| Compound | Symmetry | System | Method | Remark | Result |
|---|---|---|---|---|---|
| Sc2(SeO3)3 | P63/m | interstitial O, in the growth that favours it most | r2SCAN with HSE06 band edges | - | formation energy E_f of the defect with charge +2 for a Fermi level at the top of the valence band 0.27 eV; formation energy E_f of the defect with charge 0 for a Fermi level at the top of the valence band 1.01 eV; formation energy E_f of the defect with charge -2 for a Fermi level at the top of the valence band 8.55 eV |
| CH3CsN2O | P212121, No. 19 | neutral vacant hydrogen site (VH), under H-rich growth conditions, 4a site at x = 0.16, y = 0.23, z = 0.44 | r2SCAN+rVV10 | - | formation energy before geometry optimization 2.13 eV; ΔM_tot 1 μ_B |
| AgPbAsS3 | P21/c | As vacancy | r2SCAN with HSE06 band edges | - | transition level ε(2+/1+) measured from the VBM 0.16 eV; transition level ε(2+/1+) measured down from the CBM 1.93 eV; transition level ε(1+/1-) measured from the VBM 1.12 eV; transition level ε(1+/1-) measured down from the CBM 0.97 eV; transition level ε(1-/3-) measured from the VBM 1.24 eV; transition level ε(1-/3-) measured down from the CBM 0.85 eV |
| pre-perovskite lead(II) titanate | - | nitrogen on the oxygen site (NO), Wyckoff position 8h (0.03, 0.6, 0) | r2SCAN with HSE06 band edges | - | no. of unpaired electrons for defect charge +1 0.00; no. of unpaired electrons for defect charge 0 1; no. of unpaired electrons for defect charge -1 0.00 |
| GaAl3N4 | P-43m, No. 215 | neutral vacant nitrogen site (VN), N-rich conditions | DFT-r2SCAN | - | ΔEf 5.69 eV |
| Mg2MnRh5B2 (001) surface | P4/mbm, No. 127 | terminated by Mn (out of Mg2MnB2), with 5 Rh beneath | DFT-r2SCAN | - | WF 4.19 eV |
| LiCaUF8 | I-4 | (101) surface, ending in Li over F, from the bulk band edges | r2SCAN+U | - | E_vac − E_CBM 4.50 eV |
| SnxPt1−xO2 (x = 0.5) | P42/mnm, No. 136 | substitutionally disordered alloy | DFT-r2SCAN | The cell didn't keep the structure that is given, since the atoms of one kind of site moved 0.13 Å together, so its values are those of a distorted form | mixing enthalpy ΔH_mix -0.3 meV atom⁻¹; mixing enthalpy interaction parameter -0.004 eV per shared site; net spin magnetic moment per atom 0.00 μB per atom; density 9.13 g/cc; relative volume of mixing ΔV_mix/V_Vegard -0.2 % |
| Y3CuO6 | P-1, No. 2 | vacant oxygen site (VO), 2i, frac. coords. 0.48 0.74 0.98, atomic μ fixed by the host's decomposition phases | r2SCAN with HSE06 band edges | further charges may be stable | formation energy (EF = Eg/2) 1.21 eV |
| platinum disulphide (PtS2) | R-3m, No. 166 | vacant platinum site (VPt), growth conditions most conducive to defect formation | r2SCAN+rVV10 with HSE06 band edges | - | formation energy E_f of the defect with charge -4 for a Fermi level at the top of the valence band 9.85 eV |
| HgCd2Te2Se | Cmc21, No. 36 | - | r2SCAN+rVV10 with HSE06 band edges | - | p-type Fermi-level pinning energy relative to the valence band maximum -0.23 eV; n-type doping limit (E_CBM − EF) -0.33 eV |
| double perovskite barium indium tantalate | - | nitrogen on the oxygen site (NO) | r2SCAN with HSE06 band edges | - | emission FWHM at 300 K for electron capture in charge state 0 0.66 eV |
| Ag10Si3S11 | P-1, No. 2 | chromium on the silver site (CrAg), 2i position, fractional coordinates 0.01, 0.27, 0.31 | r2SCAN with HSE06 band edges | - | transition level ε(2+/1+) measured from the VBM 0.28 eV; transition level ε(2+/1+) measured down from the CBM 1.73 eV; transition level ε(1+/0) measured from the VBM 1.25 eV; transition level ε(1+/0) measured down from the CBM 0.76 eV |
| β-silver bismuth diselenide | - | thulium on the bismuth site (TmBi), growth conditions most conducive to defect formation | r2SCAN with HSE06 band edges | - | formation energy (EF = Eg/2) 0.35 eV |
| Ba6Sc2Al4O15 | P2/c, No. 13 | magnesium on the scandium site (MgSc), growth conditions most conducive to defect formation | r2SCAN with HSE06 band edges | further charges may be stable | formation energy E_f of the defect with charge -1 for a Fermi level at the top of the valence band 2.06 eV |
| cubic yttrium sesquioxide | Ia-3, No. 206 | silicon-oxygen pair (Si_Y–O_i) | DFT-HSE06 | the host may rearrange around Si_Y–O_i(+3) | total magnetisation (charge state +3) 0 μ_B |
| Ag6BiF12 (001) surface | P-1, No. 2 | Ag-terminated, with F and AgF beneath, from the bulk band edges | DFT-HSE06 | - | E_vac − E_CBM 6.20 eV |
| ScAlCO | P63mc, No. 186 | vacant scandium site (VSc) | r2SCAN with HSE06 band edges | further charges may be stable | no. of unpaired electrons for defect charge +3 0.00; no. of unpaired electrons for defect charge -2 1; no. of unpaired electrons for defect charge -3 0.00 |
| Cu3PSe3S (001) surface | Cm, No. 8 | terminated by half a layer of Cu, with Se beneath, from the bulk band edges | DFT-HSE06 | - | valence band maximum below the vacuum level 5.13 eV |
| alpha-trigermanium tetranitride | - | nickel on the germanium site (NiGe), 6c site at fractional coordinates (0.08, 0.51, 0), chemical potentials from the compound's predicted decomposition products | r2SCAN with HSE06 band edges | further charges may be stable | formation energy (EF = Eg/2) 3.49 eV |
| Ga7AlO12 | P-1, No. 2 | chlorine on the oxygen site (ClO), 2i position, fractional coordinates 0.2, 0.47, 0.7 | DFT-HSE06 | - | transition level ε(1+/0) measured from the VBM 4.34 eV; transition level ε(1+/0) measured down from the CBM 0.04 eV |
| silicon(IV) oxide (SiO2) | - | diffusion of interstitial germanium, α-quartz, q = +2 | RPA+ on HSE06's orbitals | this method missed its lab check | migration barrier along [0 0 1] 0.15 eV |
| ThCr2Si2-type BaZn2P2 (101) surface | - | terminated by half a layer of Ba, with Zn beneath | DFT-r2SCAN | - | isotropic surface stress f (tensile positive) 0.2 N/m |
| PdIr3Se8 | C2/m, No. 12 | - | r2SCAN+rVV10 | - | single-layer work function Φ 5.65 eV; net magnetic moment of the monolayer 2.99 μB per formula unit; monolayer thickness t (top to bottom atomic plane) 2.72 angstrom; layer strain upon isolation from the bulk -2.0 %; basal spacing of the crystal 5.05 angstrom; shortest interlayer contact distance d_min 3.16 angstrom |